## BaAg2Se2 in P-3m1, no. 164
SevenNet-0 (machine-learned potential) results
formation energy: -0.91 eV/atom

## CSi2O6 in C2, no. 5
MACE-MPA-0+D3(BJ) (machine-learned potential) results
formation energy: -2.31 eV/atom

## Mo2S3Se in P21/m, no. 11
rVV10 results
remark: doubtful: it includes the strain energy of another functional's geometry
formation energy: -0.85 eV/atom

## InGa2Al3N6 in Pm, no. 6
r2SCAN results
formation energy: -0.99 eV/atom

## PbGeAs2 in R3m
PET-OMAD-S (machine-learned potential) results
remark: doubtful: it includes the strain energy of another functional's geometry
formation energy: 0.11 eV/atom

## Cd3In2SnO8 in Cm, no. 8
SevenNet-l3i5+D3(BJ) (machine-learned potential) results
formation energy: -1.35 eV/atom

## Ni3Ru in R-3m, no. 166
r2SCAN results
remark: doubtful: it includes the strain energy of another functional's geometry
formation energy: 0.15 eV/atom

## Cd3Mg4S4Se3 in R3m, no. 160
PBEsol results
formation energy: -1.00 eV/atom

## CoCuPt in P63/mmc, no. 194
PBE results
formation energy: 0.10 eV/atom

## Ca2ZrTiO6 in P4/mmm, no. 123
WC results
remark: doubtful: it includes the strain energy of another functional's geometry
formation energy: -3.18 eV/atom

## CuBiC2O6 in R-3, no. 148
PBEsol results
formation energy: -1.20 eV/atom

## TaMoCN in P3m1
PBEsol results
formation energy: -0.56 eV/atom

## half-Heusler NiMnSb
AM05 results
formation energy: -0.17 eV/atom

## cubic barium bismuthate in Fm-3m, no. 225
r2SCAN results
formation energy: -2.01 eV/atom

## MgZn3Se4 in P3m1, no. 156
PBEsol results
remark: doubtful: it includes the strain energy of another functional's geometry
formation energy: -0.78 eV/atom

## GdPtHgAg in F-43m
PET-OMat-S (machine-learned potential) results
formation energy: -0.49 eV/atom